First-principles data

PBE+D3 predicts that the (11-20) surface of MgHgZnTe3 [P3m1] (9.0 Å film) (remark: doubtful: it includes the strain energy of another functional's geometry) has a surface energy of 0.34 J/m2.
PBE+D3 predicts that the (11-20) surface of CdHgSeTe [R3m] (6.7 Å film) (remark: doubtful: it includes the strain energy of another functional's geometry) has a surface energy of 0.34 J/m2.